First-principles data

SiO2 (P6222) / non-SCC DFTB (tight binding) / energy relative to the P6522 structure -18.30 meV/atom